First-principles data

According to HSE06, a normal Si–N bond near the interface of Si₃N₄ with the polar faces of Al₀.₂₅Ga₀.₇₅N (1.1 Å into the amorphous Si3N4 from interface 2, the N face, (000-1), of Al0.25Ga0.75N against Si3N4, total charge 0, reaction: Si-N + H2 → Si-H + H-N) (remark: one path at one site in one model; the bonds that change differ from those named; not checked against measurements) has a forward activation energy of 2.32 eV, a reverse barrier of 2.31 eV and a reaction energy ΔEr (EFS − EIS) of 0.02 eV. At the HISS level, regular Al–O bond, near-interface, Al₂O₃ on In₀.₅Ga₀.₅As(001) with As termination (1.7 Å into the amorphous Al2O3 from interface 1, the upper As-terminated (001) face of In0.5Ga0.5As against Al2O3, total charge 0, reaction: Al-O + H2 → Al-H + H-O) (remark: one path at one site in one model; may include a change elsewhere in the stack; not checked against measurements) shows a forward activation energy of 1.13 eV, a reverse barrier of 1.82 eV and a reaction energy ΔEr (EFS − EIS) of -0.69 eV. According to RPBE, a Ga dangling bond (two Sb and one O neighbours) near the interface of Al₂O₃ on Ga-terminated GaSb(001) (0.2 Å into the GaSb from interface 1, the upper cation-terminated (001) face of GaSb against Al2O3, total charge 0, reaction: Ga• + H2O → Ga-OH + H) (remark: one path at one site in one model; more than one step, with one saddle converged; the released atom ends up bonded, not free; the reactants have a lower arrangement; not checked against measurements) has a forward activation energy of 0.41 eV. At the HISS level, a near-interface Ge dangling bond with two Si and one Ge back-bonds at SiO₂ on strain-relaxed Si₀.₂₅Ge₀.₇₅(001) (1.4 Å into the Si0.25Ge0.75 from interface 1, total charge 0, reaction: Ge• + HCl → Ge-Cl + H) (remark: one path at one site in one model; the released atom ends up bonded, not free; not checked against measurements) shows a forward activation energy of 1.11 eV, a reverse barrier of 1.23 eV and a reaction energy ΔEr (EFS − EIS) of -0.12 eV. At the RPBE level, an O₂Ge-back-bonded Ge dangling bond near the GeO₂/Ge(001) interface of model 2 (1.1 Å into the amorphous GeO2 from interface 1, total charge 0, reaction: Ge-H + H2O → Ge-OH + H2) (remark: one path at one site in one model; an end point may not be fully relaxed; not checked against measurements) shows a forward activation energy of 1.64 eV, a reverse barrier of 1.25 eV and a reaction energy ΔEr (EFS − EIS) of 0.39 eV. According to HISS, a dangling-bond center P2O≡In• near the interface between Al₂O₃ and an In-terminated InP(001) substrate (0.5 Å into the InP from interface 1, the upper cation-terminated (001) face of InP against Al2O3, total charge 0, reaction: In-H → bare In + H in a nearby bond) (remark: one path at one site in one model; the bonds that change differ from those named; not checked against measurements) has a forward activation energy of 1.60 eV, a reverse barrier of 0.69 eV and a reaction energy ΔEr (EFS − EIS) of 0.91 eV. According to r2SCAN, three-coordinated Si bonded to one Ge, one O and one Si near the interface of HfO₂/SiO₂ on Si₀.₅Ge₀.₅(001) biaxially strained to Si (0.7 Å into the Si0.5Ge0.5 from interface 1, the upper (001) face of Si0.5Ge0.5 against SiO2, total charge +1, reaction: Si-H + H in a bond of the channel → bare Si + H2) (remark: one path at one site in one model; the same calculation in HSE06 missed its lab check) has a forward activation energy of 0.79 eV, a reverse barrier of 0.72 eV and a reaction energy ΔEr (EFS − EIS) of 0.06 eV. At the HISS level, a silicon dangling bond back-bonded to three carbon atoms near the interface of SiO₂ with the (112̄0) face of 4H-SiC (0.8 Å into the 4H-SiC from interface 1, total charge 0, reaction: Si-H + H′2 → Si-H′ + HH′) (remark: one path at one site in one model; an end point may not be fully relaxed; the same calculation in HSE06 missed its lab check) shows a forward activation energy of 2.78 eV. According to HISS, a Si dangling bond (backed by two Si and one O) near the interface of Al2O3 on Si(001) (0.6 Å into the Si from interface 2, the lower (001) face of Si against Al2O3, total charge 0, reaction: Si-F + H2O → Si-OH + HF) (remark: one path at one site in one model; an end point may not be fully relaxed; not checked against measurements) has a forward activation energy of 2.06 eV.